crystal & symmetry & case & method & remark & result & observed \\
\hline
omega-titanium & - & (11$\bar{2}$0) face, t$_{film}$ = 11.4 Å & LDA & doubtful: it includes the strain energy of another functional's geometry & surface energy 2.30 J/m² & Ti (phase not stated): mean surface energy = 1.7 J/m² (high temperature, printed temperature unit doubtful) \\
3R-gallium selenide & - & two-dimensional crystal, 1-layer & LDA & doubtful: it includes the strain energy of another functional's geometry & formation energy from the elements -0.52 eV per atom & - \\
Ru$_{2}$CoNi$_{3}$Al$_{6}$ & Cmmm & neutral C at an interstitial site (C$_{i}$), simulation box of 36 atoms & PBE & - & density of states within about 0.4 eV of the Fermi energy 0.426 states/eV per atom & - \\
O3-potassium chromium disulfide & - & neutral S interstitial (S$_{i}$), 28-atom host supercell, chemical potentials taken from the elemental phases & PBE & - & defect formation enthalpy ΔH$_{f}$ 1.71 eV & - \\